First-principles data

silicon, defect pair of substitutional gallium and substitutional gold, charge 0, spin 1, about C3v symmetry, nucleus: Si with 3 Si at 2.34 to 2.36 Å and 1 Au at 2.42 Å, 2.42 Å from the atom with the most spin, mean of 3 alike by HSE06 hybrid DFT (remark: the ground state is unsure; the isotropic part lacks core polarization) => eigenvalue of A(²⁹Si) closest to zero -26.2 MHz, ²⁹Si principal hyperfine coupling constant (intermediate in magnitude) -26.6 MHz, silicon-29 hyperfine interaction along the principal axis of strongest coupling -72.8 MHz
4H-silicon carbide in #186, defect pair of vanadium incorporated on the silicon sublattice and a carbon-on-silicon antisite defect, 4H polytype, charge 0, spin 1/2, on the quasi-cubic site of Si and the quasi-cubic site of Si, about C1 symmetry, nucleus: Si with 4 C at 1.86 to 1.89 Å, 3.13 Å from the atom with the most spin by HSE06 hybrid DFT (remark: rough, as it's sensitive to the k-mesh; the isotropic part lacks core polarization) => eigenvalue of A(²⁹Si) closest to zero -18.9 MHz, ²⁹Si principal hyperfine coupling constant (intermediate in magnitude) -19.5 MHz, silicon-29 hyperfine interaction along the principal axis of strongest coupling -22.3 MHz